Pd substituted at the Ru position in non-crystalline Ru50Ti50, arithmetic mean over sites by PBEsol on r²SCAN geometries (remark: not checked against measurements; a learned potential made the glass; sites were chosen for an easy hop of the host's atom) -> binding energy to a neighbouring Ru vacancy (positive if they attract) 0.06 eV, barrier to hop into a neighbouring Ru vacancy 0.42 eV